Simulation summary

yttrium orthoaluminate (YAlO3) in Pnma, mercury-for-aluminum substitution, 1 of 8 replaced / MACE-MPA-0 (machine-learned potential) / substitution energy: 9.5 eV
NbCo3Ni3Al in Amm2, germanium-for-aluminum substitution, 1 of 4 replaced / r2SCAN+rVV10 / substitution energy: 0.9 eV
BaCu2P4 in Fddd, O substituting for P, 1 in 24 / DFT-HSE06 / substitution energy: -1.0 eV
Al4Zr2C5 in R-3m, sodium-for-zirconium substitution, 1 of 6 replaced / SevenNet-0 (machine-learned potential) / substitution energy: 5.1 eV
MnRhSb in F-43m, In substituting for Sb, 1 in 8 / DFT-PBEsol / substitution energy: 1.2 eV
K2SrCd2O4 in C2/m, rubidium-for-potassium substitution, 1 of 6 replaced / DFT-r2SCAN / substitution energy: 0.2 eV
MgZr3O in Pm-3m, B substituting for O, 1 in 8 / SOGGA / substitution energy: 4.2 eV
MgLa2Pt3Zn4 in C222, Al substituting for Zn (site 1 of 3), 1 in 12 / optPBE-vdW (remark: doubtful: it includes the strain energy of another functional's geometry) / substitution energy: -0.6 eV
CuMnZrS4 in Imma, As substituting for S (next to 1 Cu, 1 Mn and 2 Zr), 1 in 16 / MACE-MPA-0 (machine-learned potential) / substitution energy: 1.6 eV
CdI2-type hafnium ditelluride, zinc-for-hafnium substitution, 1 of 9 replaced / DFT-HSE06 (remark: doubtful: it includes the strain energy of another functional's geometry) / substitution energy: 3.5 eV
BaSrAg2Sb2 in P-3m1, tin-for-antimony substitution, 1 of 8 replaced / PET-MAD-S 1.6 (machine-learned potential) / substitution energy: 1.1 eV
TaMoN in P4/nmm, Cd substituting for Mo, 1 in 8 / mBEEF (remark: doubtful: it includes the strain energy of another functional's geometry) / substitution energy: 3.1 eV
SrIr2In2 in I4/mmm, cadmium-for-indium substitution, 1 of 10 replaced / PET-OMat-S (machine-learned potential) / substitution energy: 0.5 eV
AgCuCdSiTe4 in I-4, gold-for-cadmium substitution, 1 of 5 replaced / MACE-MPA-0+D3(BJ) (machine-learned potential) / substitution energy: 0.8 eV
RbZn2BO3Br2 in R32, S substituting for Br, 1 in 8 / DFT-r2SCAN / substitution energy: 2.9 eV
MgRuFeP2 in I-4m2, cobalt-for-ruthenium substitution, 1 of 5 replaced / PET-OMat-S (machine-learned potential) / substitution energy: 0.0 eV